Simulation summary

anatase (titanium(IV) oxide), zinc at an interstitial site (Zn_i), ground-state configuration along the migration path | HSE06 (remark: not checked against measurements) | lowest diagonal component of the elastic dipole tensor in its principal axes, for charge state +2 and a Fermi level at the valence band edge (positive if it swells the crystal) 7.3 eV | P_2 (principal elastic dipole components ordered P_1 ≤ P_2 ≤ P_3, positive = expansive), q = +2, E_F = E_VBM 11.1 eV | most positive principal value of the elastic dipole tensor for charge state +2, Fermi level pinned at the VBM (positive for an expansive defect) 17.6 eV
(10-10) surface of β-Si3N4 terminated by NH2 (4.5 nm⁻²) and NH (4.5 nm⁻²), etch step (*N)3SiF + HF(g) → (*N)2SiF2 + *NH (HF breaking the Si-N back bond, with a neighbouring group of the surface as the proton's relay), supercell cross-section 1.32 nm² | transition-state theory on HSE06-D3(BJ)//r2SCAN+rVV10 (remark: r2SCAN+rVV10 missed its lab check on barriers) | log10 reaction rate (s⁻¹ per free site, from gas, 1 Torr, 250 °C) -9.6 | log10 reaction rate (s⁻¹ per free site, from gas, 1 Torr, 600 °C) -4.7 | log10 k (k in s⁻¹, reaction from the adsorbed state, 25 °C) -23.7 | log10 k (k in s⁻¹, reaction from the adsorbed state, 250 °C) -8.1 | log10 k (k in s⁻¹, reaction from the adsorbed state, 600 °C) 0.2
c-diindium trioxide, molybdenum-silicon pair (Mo_In–Si_In), charge +2, spin 1, on the In site with 6 O at a mean 2.19 Å and the In site with 6 O at a mean 2.19 Å, about C1 symmetry | DD-PBE0 on HSE06 geometries | total net spin on indium atoms 0.06 electrons | total net spin on molybdenum atoms 1.60 electrons | total net spin on oxygen atoms 0.34 electrons | total net spin on silicon atoms 0.00 electrons
amorphous In-Zn-O with In:Zn = 1:1, O atom (bonded to 1 In and 3 Zn; 2.92 Å from the defect) at interstitial H (charge -1; as H on metal; nearest metals Zn at 1.7 Å, Zn at 1.8 Å, Zn at 2.8 Å, Zn at 3.1 Å and In at 3.5 Å) | r²SCAN (remark: not checked against measurements; a learned potential made the glass; usually not the lowest form at this charge; without the cell's charged background, about 0.2 eV higher per unit of positive charge; with the core hole its sign may differ) | initial-state O 1s core-level binding energy shift relative to the O average in the defect-free film 0.21 eV | O 1s BE shift (initial state only, same atom, defective minus pristine) -0.05 eV